We ran MACE-MPA-0 (machine-learned potential) on ZrIrZnIn in F-43m and found that its bulk modulus is 152 GPa.

When Mo2CaO4 in I4_1/amd, #141 (+3.6% [100] uniaxial strain) is calculated with LDA, the magnetization M is 0.00 μB/atom.

When Pb2Cs2BrCl5 in Cm, #8 is calculated with evGW0@r2SCAN, the calculated direct gap E_g,dir is 5.215 eV.

We ran MACE-MPA-0 (machine-learned potential) on Mg2Pb5S5Se2 in R3m, #160 and found that its minimum optical phonon frequency ω_min at the Γ point (imaginary modes negative) is 23.71 1/cm.

We ran rVV10 on AsBi3P2 in Cm, #8 and found that its formation energy is 0.11 eV atom⁻¹.

We ran HISS on PdAgNiSn2 in P3m1 and found that its bulk modulus is 116 GPa.

When Ru4ZrTi3 in Pmmm, #47 is calculated with r2SCAN, the crystal density is 8.752 g cm⁻³, the average distance from each atom to its closest neighbor is 2.655 Å, the unit-cell parameter a is 3.117 Å, the unit cell dimension b is 4.414 Å, the c lattice constant is 8.815 Å and the ⟨d⟩ from the Zr site to its 8 NNs is 2.735 Å.

We ran r2SCAN on PtGe2 in Pnnm (-2% biaxial strain in the (001) plane) (remark: without LO-TO splitting) and found that its maximum zone-center phonon frequency (no LO-TO splitting) is 254 1/cm.